Simulation summary

With r2SCAN+rVV10, we obtain for the reaction NH3(g) → NH2* + H* (dissociative adsorption; NH2 goes to the In atom and H to the N atom) at two top atoms that face each other across a trough (bare In and bare N) on adsorbate-free InN(10-10) (lateral cell area of 1.61 nm²) a R(N-In) in the transition-state geometry, new bond of 2.20 Å, a R(H-N) in the transition-state geometry, new bond of 1.32 Å, a TS bond length of the N–H bond that is cleaved of 1.29 Å and a lower bound on the magnitude of the imaginary frequency at the transition state of 1101 cm⁻¹.